Q: What does r2SCAN+rVV10 give for MnTa<sub>2</sub>NbS<sub>8</sub> (Pmm2)?
A: The magnitude of C<sub>Q</sub>(Nb) is 59.7 MHz and the max. NQR freq. (Nb) is 9.55 MHz.

Task: estimate the r2SCAN result for ZnAs (Imm2).
Answer: magnitude of C<sub>Q</sub>(As) 190 MHz and max. NQR freq. (As) 95.3 MHz

Q: What does r2SCAN give for Ca<sub>2</sub>Pt<sub>4</sub>GaSn<sub>3</sub> (P-4m2)?
A: The magnitude of C<sub>Q</sub>(Ga) is 9.93 MHz and the max. NQR freq. (Ga) is 4.96 MHz.

Task: estimate the r2SCAN result for BaSrCuSi<sub>3</sub> (Fmmm).
Answer: magnitude of C<sub>Q</sub>(Sr) 18.2 MHz, max. NQR freq. (Sr) 3.03 MHz, zz component of the Cu electric-field-gradient tensor in its principal axis system 6.60 ×10²¹ V/m², Cu quadrupolar asymmetry parameter η<sub>Q</sub> 0.03, magnitude of C<sub>Q</sub>(Cu) 35.1 MHz and max. NQR freq. (Cu) 17.6 MHz

Q: What does r2SCAN give for Sr2Ni4Ga3Ge (P-4m2)?
A: The magnitude of C<sub>Q</sub>(Ge) is 29.3 MHz and the max. NQR freq. (Ge) is 4.89 MHz.

Q: What does r2SCAN+U+rVV10 give for CsKVCl6 (Cm)?
A: The magnitude of C<sub>Q</sub>(K) is 0.607 MHz, the max. NQR freq. (K) is 0.331 MHz, the zz component of the V electric-field-gradient tensor in its principal axis system is 9.65 ×10²¹ V/m², the V quadrupolar asymmetry parameter η<sub>Q</sub> is 0.10, the magnitude of C<sub>Q</sub>(V) is 12.1 MHz and the max. NQR freq. (V) is 2.60 MHz.

Task: estimate the r2SCAN result for ordered In<sub>0.5</sub>Ga<sub>0.5</sub>Sn<sub>2</sub> (Immm).
Answer: magnitude of C<sub>Q</sub>(Ga) 10.5 MHz, max. NQR freq. (Ga) 5.70 MHz, zz component of the Sn electric-field-gradient tensor in its principal axis system -3.40 ×10²¹ V/m² and Sn quadrupolar asymmetry parameter η<sub>Q</sub> 0.20

Task: estimate the r2SCAN result for BaAu2In (Pnma).
Answer: magnitude of C<sub>Q</sub>(In) 178 MHz and max. NQR freq. (In) 29.7 MHz

Task: estimate the r2SCAN result for ordered CaNi<sub>2</sub>Ge<sub>0.5</sub>Si<sub>0.5</sub> (P-3m1).
Answer: magnitude of C<sub>Q</sub>(Ge) 69.2 MHz, max. NQR freq. (Ge) 11.5 MHz, zz component of the Si electric-field-gradient tensor in its principal axis system 5.62 ×10²¹ V/m² and Si quadrupolar asymmetry parameter η<sub>Q</sub> 0.00

Task: estimate the r2SCAN result for Ni<sub>14</sub>RuGa (Amm2).
Answer: magnitude of C<sub>Q</sub>(Ga) 20.8 MHz and max. NQR freq. (Ga) 10.4 MHz

Task: estimate the r2SCAN+rVV10 result for KGa<sub>2</sub>PaBr<sub>8</sub> (P2/m).
Answer: magnitude of C<sub>Q</sub>(Ga) 24.7 MHz and max. NQR freq. (Ga) 13.2 MHz

Q: What does r2SCAN+rVV10 give for Tl2PbIn2Cl6 (C2/m)?
A: The magnitude of C<sub>Q</sub>(In) is 79.5 MHz and the max. NQR freq. (In) is 12.2 MHz.

Q: What does r2SCAN give for LaScMnGe<sub>2</sub> (I-4m2)?
A: The magnitude of C<sub>Q</sub>(Sc) is 5.94 MHz, the max. NQR freq. (Sc) is 1.27 MHz, the zz component of the Mn electric-field-gradient tensor in its principal axis system is -0.15 ×10²¹ V/m², the Mn quadrupolar asymmetry parameter η<sub>Q</sub> is 0.00, the magnitude of C<sub>Q</sub>(Mn) is 1.18 MHz and the max. NQR freq. (Mn) is 0.355 MHz.

Task: estimate the r2SCAN result for ThNiAl<sub>4</sub>Si<sub>2</sub> (P4/mmm).
Answer: magnitude of C<sub>Q</sub>(Ni) 13.4 MHz, max. NQR freq. (Ni) 6.69 MHz, zz component of the Al electric-field-gradient tensor in its principal axis system -2.14 ×10²¹ V/m², Al quadrupolar asymmetry parameter η<sub>Q</sub> 0.86, magnitude of C<sub>Q</sub>(Al) 7.60 MHz and max. NQR freq. (Al) 2.06 MHz

Task: estimate the r2SCAN result for MgCuSi (P4/nmm).
Answer: magnitude of C<sub>Q</sub>(Cu) 1.69 MHz, max. NQR freq. (Cu) 0.847 MHz, zz component of the Si electric-field-gradient tensor in its principal axis system -1.35 ×10²¹ V/m² and Si quadrupolar asymmetry parameter η<sub>Q</sub> 0.00

Q: What does r2SCAN+rVV10 give for C14H12Br2CoO6 (C2/c)?
A: The magnitude of C<sub>Q</sub>(Br) is 557 MHz and the max. NQR freq. (Br) is 278 MHz.